{"compound": "AlGaBP3", "space_group": "C222_1, No. 20", "system": "with the lattice vectors of GaAlBAs3", "method": "GGA-PBE", "mean distance to the nearest neighbour [Å]": 2.234, "mean distance from the P site to its first shell of neighbours [Å]": 2.125}
{"compound": "SnZrSe2Te2", "system": "free-standing 2D crystal, isotropic in-plane strain of +1.5%", "method": "GGA-PBEsol", "mean distance to the nearest neighbour [Å]": 2.750, "height between the outermost atoms [Å]": 3.371, "shortest distance from Sn to its first shell of neighbours [Å]": 2.769, "longest distance from Sn to its first shell of neighbours [Å]": 2.972}
{"compound": "SnTaTe4", "system": "free-standing 2D crystal", "method": "PET-OMAD-S (machine-learned potential)", "remark": "without LO-TO splitting", "highest zone-center phonon frequency [cm-1]": 183}
{"compound": "Ca2SnTeO6", "space_group": "C2/m", "system": "+1% biaxial strain in the (001) plane", "method": "PBE+D3", "calculated smallest direct gap [eV]": 1.841}
{"compound": "Mg2GeSiN4", "space_group": "P2_1, No. 4", "system": "(010) in-plane biaxial strain of -1%", "method": "GGA-PBEsol", "lattice constant a [Å]": 5.336, "lattice constant b [Å]": 5.105, "lattice constant c [Å]": 6.485, "density [g/cm³]": 3.861, "mean distance to the nearest neighbour [Å]": 1.845, "shortest distance from Si to its first shell of neighbours [Å]": 1.745}
{"compound": "L12 Fe3Pd", "space_group": "Pm-3m", "system": "no spin", "method": "GGA-PBEsol", "density of states within about 0.4 eV of the Fermi level [states/eV per atom]": 1.862}
{"compound": "AgSc2GeN4", "space_group": "P-6m2, No. 187", "system": "sheared by +2.25% between the [0001] and [11-20] axes", "method": "GGA-PBEsol", "mean distance to the nearest neighbour [Å]": 2.031, "shortest distance from Ag to its first shell of neighbours [Å]": 2.073, "longest distance from Ag to its first shell of neighbours [Å]": 2.074}
{"compound": "wurtzite GaN", "space_group": "P63mc", "method": "SevenNet-l3i5 (machine-learned potential)", "lowest optical phonon at the zone centre (negative if imaginary) [cm⁻¹]": 138.9}